Computed values

| formula | symmetry | system | theory | remark | result |
|---|---|---|---|---|---|
| amorphous SiBCN network in which 8% of the atoms are hydrogen (simulation cell Si₂₈B₂₄N₅₄C₈H₁₀) | - | reaction B-N + HBr → B-Br + H-N of one molecule with one B-N bond, at one 1.45 Å bond picked for a low transition state, with the attacked B bonded to 3 N, and the leaving N to 1 H and 2 B at angles of 104° and 118° to the bond | PBE0-D3(BJ) on r2SCAN+rVV10 geometries | the glass is a bond-switching model; this glass's gap and easiest reactions may be those of defects | computed Eg(Γ) before the molecule arrives 4.09 eV |
| HfZrO4 | Pc | N on O's site next to Y on Zr's site, an ordered alloy, in its lowest form at each charge | DFT-r2SCAN | not checked against measurements | (2+/+) thermodynamic transition level above the valence band edge 0.91 eV; pressure coefficient of ε(+2/+1) − EV -3 meV/GPa; d[EC − ε(+2/+1)]/dP 16 meV/GPa |
| P6₃mc phase of ZnO with 1.39% of its zinc atoms replaced by molybdenum (5.9×10²⁰ cm⁻³) | - | periodic array of neutral dopants, at the undoped r2SCAN lattice, site symmetry 3m, no spin-orbit coupling | LAK on r2SCAN geometries | the same calculation in HSE06 missed its lab check; the Fermi level is uncertain | Fermi level position above the VBM 2.618 eV; increase in the optical absorption threshold energy 1.291 eV |
| CH₃CHOH on Ru(0001) with 5.9 preadsorbed Cl atoms per nm² | - | 1.02 nm² cell | rev-vdW-DF2 | - | sum of net atomic Bader charges over the adsorbate -0.15 e; work function change upon adsorption, ΔΦ -0.13 eV; largest harmonic frequency of the adsorbed species 3111 1/cm |
| rhombohedral perovskite lanthanum aluminate | - | N_O, net spin 1 μB at charge 0 and 0 μB at charge -1 | DFT-r2SCAN | from an extrapolated curve; such barriers missed their lab check, and real ones can be far lower | classical barrier to hole trapping by the defect in charge state -1, from configuration-coordinate curves 0.05 eV |
| Mo segregant at the N-terminated Cu(111)/WC-type TaN(0001) coincidence interface | - | one solute atom per 0.66 nm², matched at 4:3 surface cells, rotated by 30°, TaN strained by -0.6% and -0.6% | RPBE | the same calculation in r2SCAN missed its lab check; an idealized interface, with no sites tried inside the TaN; the two sides sheared, so it depends on the coverage; the fracture surfaces are metastable | Rice-Wang embrittlement energy per solute atom, signed negative for embrittlers and positive for cohesion enhancers, solute ending up on the TaN fracture surface -0.18 eV |
| C substituting for Si at the coincidence interface of tetragonal MoSi2(110) with Ti(0001) | - | substituting on the most compressed Si site, one solute atom per 0.71 nm², matched at 4:9 surface cells, rotated by 0.1°, Ti strained by 2.8% and 2.5% | DFT-r2SCAN | not checked against measurements; an idealized interface, with no sites tried inside the Ti; a lower structure may exist; a lower, rearranged form isn't counted | E_seg relative to a substitutional site in bulk MoSi₂ (negative if bound) -2.17 eV |
| amorphous SiO₂ with 4.1 OH/nm² | - | those unreacted O-H bonds that were held in place (2 per cell) around the step O-H* + SiMe3(OEt) → O-SiMe2(OEt)* + CH4, 1.5 nm² cell | finite-field PBEsol | not checked against measurements; one small patch, and a learned potential made the glass; each bond is taken as a local mode | total IR intensity of their stretching modes before the reaction step (electric field normal to the surface) 22 km/mol |
| tetragonal strontium titanate | - | substitutional vanadium on the Ti site, charge -1, spin 1, about C1 symmetry | PBEsol on HSE06 geometries | some of the distortion may be the host's own | net unpaired spin on all oxygen atoms combined 0.10 electrons; net unpaired spin on all strontium atoms combined 0.02 electrons; net unpaired spin on all titanium atoms combined 0.52 electrons; net unpaired spin on all vanadium atoms combined 1.36 electrons |
| neutral aqueous hydrolysis of Zn(OH)(H₂O)₂–TeH (a cluster mimicking ZnTe) at the Zn–Te bond | - | 3 further explicit waters, in pure water, hydrolysis | ωB97M-V/C-PCM//B3LYP-D4 | this method missed its lab check; includes the metal's uptake of water; the metal may hold too few waters | ΔGRC relative to isolated reactants (T = 25 °C) -18.4 kJ/mol; G(product complex) − G(separated reactants) at 25 °C 29.1 kJ/mol |
| rhodium aluminide (RhAl) | No. 221 | freestanding 5.05-nm-thick (110)-oriented thin film, 24 atomic layers | RPBE on rescaled r2SCAN geometries | not checked against measurements | formation energy per atom relative to the parent bulk crystal at 0 K 0.053 eV/atom; (E − E_bulk)/A at 0 K (A the nominal surface area) 1.59 J m⁻² |
| bare α-Al2O3(1-102) | - | etch step CF3I(g) → CF3 (on 1 Al and 1 O) + I (on 2 Al) (CF3I breaking its C-I bond), 1.22 nm² cell | transition-state theory on rev-vdW-DF2//r2SCAN+rVV10 | not checked against measurements | log₁₀[r(1 Torr, 25 °C)/s⁻¹] for reaction from the gas phase (r per free site) -16.3; log₁₀[r(1 Torr, 250 °C)/s⁻¹] for reaction from the gas phase (r per free site) -8.9; log₁₀[r(1 Torr, 600 °C)/s⁻¹] for reaction from the gas phase (r per free site) -4.7; log₁₀[k(25 °C)/s⁻¹] for reaction from the adsorbed complex -14.2; log₁₀[k(250 °C)/s⁻¹] for reaction from the adsorbed complex -2.7; log₁₀[k(600 °C)/s⁻¹] for reaction from the adsorbed complex 3.5 |
| Pt(CH₃)₂(CO)₂ on the (111) surface of platinum | - | - | rev-vdW-DF2 | - | shortest Pt-Pt bond length at the adsorbate/surface interface 2.68 Å; smallest bond length between C of the adsorbate and Pt of the surface 2.00 Å; max. Pt-C bond length (adsorbate) 2.11 Å; d(C–O) in the adsorbate 1.17 Å |
| bare Cu2O(111) | - | reaction TiCl4 → TiCl3* + Cl* (dissociative adsorption), 1.24 nm² cell | r2SCAN+rVV10 | not checked against measurements; other bonds change too | reaction energy ΔEr with respect to the isolated reactants -2.84 eV |
| HfSiO4 | I41/amd | P on Si's site next to a vacancy of Hf, charge 0, spin 1/2, about C1 symmetry, nucleus: Hf with 8 O at 2.10 to 2.27 Å, 4.55 Å from the atom with the most spin | DD-PBE0 on HSE06 geometries | this charge is never the stable one | net spin within the atom's Voronoi cell -0.001 electrons |
| gaseous W(CH3)2Cl3 | - | - | ωB97X-D3(BJ) | - | dipole moment μ 0.61 D |
| amorphous In-Ga-Zn oxide (In:Ga:Zn = 1:4:1) | - | O atom (bonded to 1 In, 1 Ga and 1 Zn; 2.71 Å from the defect) at an O vacancy holding one H (charge -1; as H on metal; the missing O was bonded to 2 Ga and 1 Zn; nearest metals Ga at 1.5 Å, Ga at 1.5 Å, Zn at 2.1 Å, Zn at 3.5 Å and Zn at 3.6 Å) | DFT-r2SCAN | such values missed their lab check; a learned potential made the glass; metals trap two of the electrons, and in HSE06 such forms are almost never as stable as charge +1 | ¹⁷O QCC (C_Q) -5.13 MHz; electric field gradient asymmetry parameter 0.75 |
| B4 zinc oxide | - | nearest-neighbor Ag_Zn–N_O pair, in its lowest form at each charge | DD-r2SCAN | not checked against measurements | relaxation volume (charge state +2, electron reservoir at the VBM) 23.5 Å³; relaxation volume for q = +2, EF at the CBM 28.5 Å³; slope of defect formation energy vs. (001) biaxial tensile strain, charge state +2, Fermi level at VBM -303 meV/%; rate of change of the formation energy with uniaxial-stress tensile strain along [100], q = +2, Fermi energy at the valence band edge, lowest value over orientations -91 meV/%; max. dE_f/dε over orientations (uniaxial stress ∥ [100], tensile ε > 0, q = +2, EF = E_VBM) -67 meV/% |
| clean p(2×2)-reconstructed Si(100) surface with asymmetric dimers | - | band of the Si-O stretch of O bonded to Mo and Si (one mode per cell) at the reacting site after the step MoO2Cl2 → MoO2Cl* + Cl*, 1.2 nm² cell | r2SCAN+rVV10 | the product may have lower forms | mean length of the bonds involved in the stretch 1.676 Å; Cartesian force constant of the bonded pair projected onto the bond axis 18.5 eV/Å² |
| SiO₂ layer on the (110) surface of silicon | - | Si atom (bonded to 3 Si at 2.35 to 2.41 Å; 2.1 Å from the defect's centre; 8.7 Å into the Si from the interface) at a Si vacancy (charge -1; spin moment 1 μB; 8.6 Å into the Si from the interface) in a stack | PBEsol ΔSCF on HSE06 geometries | atoms' shifts narrowly missed their lab check; one small model of the interface; the frozen core made Si's shifts 12% too large in test molecules | initial-state part of ΔEB(Si 2p) w.r.t. the mean EB of interior sites in the Si with the defect absent -0.41 eV; Si 2p final-state shift, referenced to the mean peak position in the interior of the pristine Si -0.40 eV |
| gas-phase ion-pair formation e⁻ + GeCl(NMe2)2 → GeCl(NMe2)⁻ + NMe2⁺ (rearranged) + e⁻ | - | - | PBE0-D3(BJ)//ωB97X-D3(BJ) | not checked against measurements | thermodynamic threshold energy at 0 K 6.23 eV |
| the gas-phase protolysis MoO2Cl2 + CH3CH2OH → MoO2(CH3CH2O)Cl + HCl | - | - | ωB97X-D3(BJ) | - | ΔrS(298 K, 1 bar) -16.2 J/(mol K); reaction zero-point energy change ΔE_ZPE -10.4 kJ/mol |
| rutile titanium dioxide | - | Y_Ti, net spin 1 μB at charge 0 and 0 μB at charge -1 | DFT-HSE06 | depends on the cell's size; such barriers missed their lab check, and real ones can be far lower | classical activation energy for electron capture at charge 0, from the CC diagram 0.65 eV |
| zinc selenide (ZnSe) | No. 216 | Cu substituting for Zn at the Se core of a 30° Shockley partial, Burgers vector 1/6⟨112⟩, line along ⟨110⟩, glide plane (111), lowest core structure found, one defect per 16.0 Å of line | DFT-r2SCAN | this method missed its lab check in Si; the core shifts or is rebuilt, so it depends on the defects' spacing; includes the potential of a charged line, which depends on the cell | binding energy to the dislocation (positive = attractive) at a Fermi level 0.59 eV above the VBM 0.56 eV; binding energy to the dislocation (positive = attractive) at a Fermi level 1.77 eV above the VBM -0.22 eV |